Simulation summary

* the reaction SiH2I2* → SiH2I* + I* on Si-terminated TaSi2(10-12) precovered with 6.5 I per nm², 1.53 nm² cell: r2SCAN+rVV10//rev-vdW-DF2 (remark: the same calculation in rev-vdW-DF2 missed its lab check on clean surfaces' barriers; the barrier may be far too high, as the path may not begin at the reactant's lowest pose; the layer rearranges into a higher form than its reference, and a lower one may exist; the search may have missed a lower arrangement of the layer; any barrier to entering the layer is left out) apparent activation barrier, referenced to the gas-phase reactant 2.03 eV
* monoclinic ZrO2(-111) hydroxylated to 4.5 bridging OH nm⁻², ordered monolayer of the silanetriol C18H40O3Si (O-H* + R-Si(OH)3 → O-Si(OH)2R* + H2O, R = octadecyl): optB88-vdW on rev-vdW-DF2 geometries (remark: this kind of calculation missed its lab check; the silanes aren't cross-linked; at one density or more, includes a rearrangement of the surface; at one density or more, protons moved, so the layer isn't quite the equation's product) most favorable packing density by energy per molecule (2.25 or 4.51) 2.25 molecules/nm²
* oxygen vacancy near the a-Al2O3/β-Ga2O3(-201) interface, 3.7 Å into the amorphous Al2O3 from interface 1, at a site bonded to 3 Al, Fermi level at the VBM of β-Ga2O3, against O2 molecules: HISS (remark: one site in one model; not checked against measurements) defect formation energy E_f for q = +1 2.26 eV, defect formation energy E_f for q = 0 7.20 eV
* AlEt3 adsorbed on Si(100)-(2×1), with one NH2 and one H on each dimer, and every NH2 on the same side of the row, associative (non-dissociative) adsorption at 0.85 nm⁻²: RPBE-D3//r2SCAN+rVV10 (remark: not checked against measurements; counts from the monomer, though the vapour can be largely dimers) energy of adsorption, negative when adsorption is favorable -1.34 eV